DFT results

ZrTi2GeO8 [#2] by GGA-PBE → mean atomic volume 11.0 Å3/atom
Mg3Be3Zn2S8 [#12] by MACE-MPA-0 (machine-learned potential) → mean atomic volume 17.4 Å3/atom